First-principles data

HSE06 hybrid DFT run on Cd3Zn5Se4Te4 [R3m], -2.25% uniaxial strain along [0001] finished: calculated lowest direct band-gap energy E_dir = 1.037 eV